Computed values

r2SCAN+rVV10 run on (0001) surface of β-Si3N4 bearing 6.0 NH2 and 6.0 NH per square nanometer, band of the antisymmetric N-H stretch of weakly hydrogen-bonded NH2 bonded to Hf and Si (one mode per cell) at the reacting site before the step N-HfCl3* + NH3 → N-HfCl2(NH2)* + HCl (earlier: HfCl4 binds at N-H and loses Cl as HCl), 1.5 nm² cell (remark: such values missed their lab check in r2SCAN+rVV10; rough for a hydrogen-bonded group) finished: anharmonicity-corrected wavenumber (Morse model) = 3397 cm-1
r2SCAN+rVV10 run on a-SiO2 terminated by OH at an areal density of 4.1 nm⁻², band of the O-H stretch of hydrogen-bonded OH bonded to Si (one mode per cell) at the reacting site after the step O-H* + O-SiH3* → (O)2SiH2* + H2 (earlier: SiH3(NiPr2) binds at O-H and loses NiPr2 as HNiPr2), 1.5 nm² cell (remark: such values missed their lab check in r2SCAN+rVV10; one small patch, and a learned potential made the glass; the product may have lower forms; rough for a hydrogen-bonded group) finished: anharmonicity-corrected wavenumber (Morse model) = 3514 cm-1
r2SCAN+rVV10 run on a-Al2O3 terminated by OH at an areal density of 7.2 nm⁻², band of the O-H stretch of hydrogen-bonded OH bonded to two Al (one mode per cell), 1.1 nm² cell (remark: such values missed their lab check in r2SCAN+rVV10; one small patch, and a learned potential made the glass; rough for a hydrogen-bonded group) finished: anharmonicity-corrected wavenumber (Morse model) = 3190 cm-1
r2SCAN+rVV10 run on AlN(0001) with a full mixed monolayer on the first-layer Al atoms (75% NH2, 25% NH3), band of the N-H stretch of hydrogen-bonded NH2 bonded to Al (3 modes per cell), 1.0 nm² cell (remark: the slab has an unscreened polarization field; rough for a hydrogen-bonded group) finished: anharmonicity-corrected wavenumber (Morse model) = 3215 cm-1